Computed values

An O atom (bonded to 2 In and 1 Ga at 1.84 to 2.28 Å) in amorphous 3:2:1 indium-gallium-zinc oxide (defect-free, melt-quenched sample 1) was studied in r2SCAN (remark: such values missed their lab check; a learned potential made the glass), where its quadrupole coupling C_Q of ¹⁷O equals 5.20 MHz and its field-gradient asymmetry η equals 0.63.

Within r2SCAN, an O atom (bonded to 1 Ga and 2 Zn at 1.87 to 1.95 Å) in a-InGaZnO4 model prepared by cooling at 3 K/ps (defect-free, melt-quenched sample 8) (remark: such values missed their lab check; a learned potential made the glass) is found to have a quadrupole coupling C_Q of ¹⁷O of -3.75 MHz and a field-gradient asymmetry η of 0.82.

An O atom (bonded to 3 Ga; 2.19 Å from the defect) at interstitial H (charge -1; as a hydroxyl; nearest metals Ga at 2.3 Å, Zn at 2.8 Å, Ga at 3.0 Å, Ga at 3.1 Å and Ga at 3.1 Å) in non-crystalline Ga-Zn oxide of metal composition Ga:Zn = 5:1 was studied in LAK on r²SCAN geometries (remark: such values missed their lab check; a learned potential made the glass; metals trap two of the electrons, and in HSE06 such forms are almost never as stable as charge +1), where its quadrupole coupling C_Q of ¹⁷O equals 3.69 MHz.

Within r2SCAN, an O atom (bonded to 2 Ga and 1 Zn; to 1 In, 2 Ga and 1 Zn without the defect; 2.70 Å from the defect) at an O vacancy (charge +2; the missing O was bonded to 1 In, 1 Ga and 2 Zn; nearest metals Ga at 1.9 Å, In at 2.4 Å, Zn at 2.4 Å, Zn at 2.9 Å and Zn at 3.0 Å) in amorphous 3:1:2 indium-gallium-zinc oxide (remark: such values missed their lab check; a learned potential made the glass; includes a lasting rearrangement of the glass) is found to have a quadrupole coupling C_Q of ¹⁷O of 5.22 MHz and a field-gradient asymmetry η of 0.23.

An O atom (bonded to 2 In, 1 Ga and 1 Zn; 2.44 Å from the defect) at interstitial H (charge -1; as H on metal; nearest metals Zn at 1.8 Å, In at 2.0 Å, In at 2.1 Å, Zn at 3.2 Å and In at 3.3 Å) in amorphous 10:1:1 indium-gallium-zinc oxide was studied in HSE06 on r²SCAN geometries (remark: such values missed their lab check; a learned potential made the glass; usually not the lowest form at this charge; the sign means little, as η is near 1), where its quadrupole coupling C_Q of ¹⁷O equals -2.32 MHz.

An O atom (bonded to 1 In and 4 Zn at 2.00 to 2.42 Å) in amorphous 2:1:1 indium-gallium-zinc oxide (defect-free, melt-quenched sample 4) was studied in LAK on r²SCAN geometries (remark: such values missed their lab check; a learned potential made the glass), where its quadrupole coupling C_Q of ¹⁷O equals 1.59 MHz.

Within HSE06 on r²SCAN geometries, an O atom (bonded to 3 In and 1 Zn; to 3 In without the defect; 3.36 Å from the defect) at interstitial H (charge -1; as a hydroxyl; nearest metals Zn at 2.4 Å, Zn at 2.5 Å, In at 2.8 Å, In at 2.9 Å and In at 2.9 Å) in amorphous 2:2:1 indium-gallium-zinc oxide (remark: such values missed their lab check; a learned potential made the glass; metals trap two of the electrons, and in HSE06 such forms are almost never as stable as charge +1; includes a lasting rearrangement of the glass) is found to have a quadrupole coupling C_Q of ¹⁷O of 3.13 MHz.

Within LAK on r²SCAN geometries, an O atom (bonded to 3 Zn; 3.12 Å from the defect) at an O vacancy holding one H (charge +1; as H on metal; the missing O was bonded to 2 Ga and 2 Zn; nearest metals Ga at 1.9 Å, Zn at 2.1 Å, Zn at 2.5 Å, Ga at 3.0 Å and Zn at 3.1 Å) in amorphous 1:3:6 indium-gallium-zinc oxide (remark: such values missed their lab check; a learned potential made the glass) is found to have a quadrupole coupling C_Q of ¹⁷O of 4.37 MHz.

Within LAK on r²SCAN geometries, an O atom (bonded to 2 In and 1 Ga; 1.66 Å from the defect) at interstitial H (charge -1; as a hydroxyl; nearest metals Zn at 2.4 Å, In at 2.5 Å, In at 2.5 Å, In at 2.6 Å and In at 2.9 Å) in amorphous 2:3:1 indium-gallium-zinc oxide (remark: such values missed their lab check; a learned potential made the glass; metals trap two of the electrons, and in HSE06 such forms are almost never as stable as charge +1; includes a lasting rearrangement of the glass) is found to have a quadrupole coupling C_Q of ¹⁷O of 4.08 MHz.

Within LAK on r²SCAN geometries, an O atom (bonded to 4 Zn; 3.12 Å from the defect) at interstitial H (charge -1; as a hydroxyl; nearest metals Zn at 2.2 Å, Zn at 2.4 Å, In at 2.6 Å, In at 2.6 Å and In at 2.7 Å) in non-crystalline In-Zn oxide of metal composition In:Zn = 1:1 (remark: such values missed their lab check; a learned potential made the glass; metals trap two of the electrons, and in HSE06 such forms are almost never as stable as charge +1; includes a lasting rearrangement of the glass) is found to have a quadrupole coupling C_Q of ¹⁷O of -2.57 MHz.

Within HSE06 on r²SCAN geometries, an O atom (bonded to 1 In and 2 Ga; 2.96 Å from the defect) at an O vacancy (charge 0; the missing O was bonded to 1 In and 2 Ga; nearest metals Ga at 1.6 Å, Ga at 1.6 Å, In at 2.7 Å, Ga at 3.2 Å and Zn at 3.3 Å) in amorphous 2:1:2 indium-gallium-zinc oxide (remark: such values missed their lab check; a learned potential made the glass; the sign means little, as η is near 1) is found to have a quadrupole coupling C_Q of ¹⁷O of 4.92 MHz.

An O atom (bonded to 1 In, 1 Ga and 2 Zn; 3.25 Å from the defect) at interstitial H (charge +1; as a hydroxyl; nearest metals In at 2.3 Å, In at 2.6 Å, Zn at 2.6 Å, In at 2.6 Å and In at 2.8 Å) in amorphous 4:1:1 indium-gallium-zinc oxide was studied in LAK on r²SCAN geometries (remark: such values missed their lab check; a learned potential made the glass), where its quadrupole coupling C_Q of ¹⁷O equals 3.48 MHz.

Within LAK on r²SCAN geometries, an O atom (bonded to 4 Ga; 2.58 Å from the defect) at interstitial H (charge -1; as H on metal; nearest metals Ga at 1.5 Å, Ga at 1.9 Å, Ga at 2.9 Å, Ga at 3.2 Å and Ga at 3.3 Å) in amorphous form of Ga2O3 (remark: such values missed their lab check; a learned potential made the glass; usually not the lowest form at this charge) is found to have a quadrupole coupling C_Q of ¹⁷O of -2.22 MHz.

Within HSE06 on r²SCAN geometries, an O atom (bonded to 3 Zn; to 4 Zn without the defect; 3.19 Å from the defect) at an O vacancy (charge +2; the missing O was bonded to 4 Zn; nearest metals Zn at 2.4 Å, Zn at 2.5 Å, Zn at 2.5 Å, Zn at 2.7 Å and Zn at 3.6 Å) in non-crystalline Ga-Zn oxide of metal composition Ga:Zn = 1:5 (remark: such values missed their lab check; a learned potential made the glass) is found to have a quadrupole coupling C_Q of ¹⁷O of 3.73 MHz.

Within LAK on r²SCAN geometries, an O atom (bonded to 1 In and 2 Ga at 1.85 to 2.10 Å) in amorphous 1:2:1 indium-gallium-zinc oxide (defect-free, melt-quenched sample 4) (remark: such values missed their lab check; a learned potential made the glass) is found to have a quadrupole coupling C_Q of ¹⁷O of 5.05 MHz.

An O atom (bonded to 1 In and 3 Zn at 1.96 to 2.27 Å) in amorphous 1:1:4 indium-gallium-zinc oxide (defect-free, melt-quenched sample 3) was studied in LAK on r²SCAN geometries (remark: such values missed their lab check; a learned potential made the glass; the sign means little, as η is near 1), where its quadrupole coupling C_Q of ¹⁷O equals -2.61 MHz.

An O atom (bonded to 3 In; 2.48 Å from the defect) at an O vacancy holding two H (charge +2; as one H on metal and a hydroxyl; the missing O was bonded to 2 In and 2 Zn; nearest metals In at 2.0 Å, Zn at 2.1 Å, In at 2.7 Å, Zn at 3.3 Å and Zn at 3.4 Å) in non-crystalline In-Zn oxide of metal composition In:Zn = 2:1 was studied in LAK on r²SCAN geometries (remark: such values missed their lab check; a learned potential made the glass), where its quadrupole coupling C_Q of ¹⁷O equals 4.12 MHz.